Calculated properties

With RPBE on r2SCAN geometries, we obtain for Cr on Ti's site in Ti2AlN (P63/mmc) a local magnetic moment on Cr of 1.75 μ_B.